Compound, Symmetry, Functional, Bulk elastic modulus [GPa]
LiGdGe30Te24Se8, "Cm, #8", r2SCAN+rVV10, 39
K2MgSiS4, "P4_2/mcm, #132", r2SCAN+rVV10, 39
SrBi3, "Pm-3m, #221", r2SCAN+rVV10, 48
HfZr2TiC2N2, "Cmmm, #65", PBEsol, 261